{"compound": "Sc4SnGeN", "space_group": "Cmcm", "method": "BEEF-vdW", "remark": "doubtful: it includes the strain energy of another functional's geometry", "Sc4Sn2N–Sc4Ge2N mixing energy (I4/mmm endmembers as reference) [meV per atom]": 16.77}
{"compound": "ordered Sc4Sn0.5Ge1.5N", "space_group": "Amm2", "method": "HSE03", "remark": "doubtful: it includes the strain energy of another functional's geometry", "Sc4Sn2N–Sc4Ge2N mixing energy (I4/mmm endmembers as reference) [meV per atom]": 12.20}
{"compound": "Sc8Sn3GeN2", "space_group": "Amm2", "method": "HSE03", "remark": "doubtful: it includes the strain energy of another functional's geometry", "Sc4Sn2N–Sc4Ge2N mixing energy (I4/mmm endmembers as reference) [meV per atom]": 11.32}